1. amorphous Ga-Zn oxide (Ga:Zn = 1:5), Zn atom (bonded to 4 O; 2.55 Å from the defect) at interstitial H (charge +1; as a hydroxyl; nearest metals Zn at 2.5 Å, Zn at 2.6 Å, Zn at 2.6 Å, Zn at 2.7 Å and Zn at 2.7 Å): r²SCAN (remark: not checked against measurements; a learned potential made the glass; includes a lasting rearrangement of the glass; without the cell's charged background, about 0.2 eV higher per unit of positive charge; with the core hole its sign may differ) initial-state ΔBE(Zn 1s) vs. the Zn mean in the defect-free film 0.46 eV, change in the atom's initial-state Zn 1s binding energy on introducing the defect 0.16 eV
2. amorphous In-Zn oxide (In:Zn = 1:3), Zn atom (bonded to 3 O; to 4 O without the defect; 1.77 Å from the defect) at an O vacancy with one H 4.1 Å away (charge -1; as H on metal; the missing O was bonded to 1 In and 3 Zn; the metals nearest to the vacant site are In at 1.4 Å, Zn at 1.8 Å, Zn at 2.1 Å, Zn at 2.7 Å and Zn at 3.3 Å): r²SCAN (remark: not checked against measurements; a learned potential made the glass; it may ionize in a larger cell; metals trap two of the electrons, and in HSE06 such forms are almost never as stable as charge +1; without the cell's charged background, about 0.2 eV higher per unit of positive charge; with the core hole its sign may differ) initial-state ΔBE(Zn 1s) vs. the Zn mean in the defect-free film 0.58 eV, change in the atom's initial-state Zn 1s binding energy on introducing the defect 0.74 eV
3. amorphous ternary oxide containing gallium and zinc in a mole ratio of 1 to 2, Zn atom (bonded to 4 O; 2.37 Å from the defect) at an O vacancy holding two H (charge +2; as one H on metal and a hydroxyl; the missing O was bonded to 2 Ga and 1 Zn; nearest metals Ga at 1.9 Å, Ga at 1.9 Å, Ga at 2.9 Å, Zn at 3.0 Å and Zn at 3.3 Å): r²SCAN (remark: not checked against measurements; a learned potential made the glass; without the cell's charged background, about 0.2 eV higher per unit of positive charge; with the core hole its sign may differ) initial-state ΔBE(Zn 1s) vs. the Zn mean in the defect-free film -0.23 eV, change in the atom's initial-state Zn 1s binding energy on introducing the defect -0.11 eV
4. amorphous ternary oxide containing indium and zinc in a mole ratio of 1 to 2, Zn atom (bonded to 4 O; 3.12 Å from the defect) at an O vacancy (charge 0; the missing O was bonded to 4 Zn; nearest metals Zn at 1.4 Å, Zn at 1.6 Å, Zn at 1.7 Å, Zn at 2.3 Å and Zn at 3.1 Å): r²SCAN (remark: not checked against measurements; a learned potential made the glass; with the core hole its sign may differ) initial-state ΔBE(Zn 1s) vs. the Zn mean in the defect-free film 0.12 eV, change in the atom's initial-state Zn 1s binding energy on introducing the defect -0.04 eV